Simulation summary

## Cu self-diffusion along the coincidence interface of Cu(111) with N-terminated TiN(111), matched at 4:3 surface cells, rotated by 30°, TiN strained by -2.4% and -2.4%
DFT (r2SCAN) results
remark: this method missed its lab check; an idealized interface; may depend on the cell's width
Em^SIA along [1̄01] for Cu: 0.45 eV
Em^SIA along [12̄1] for Cu: 0.45 eV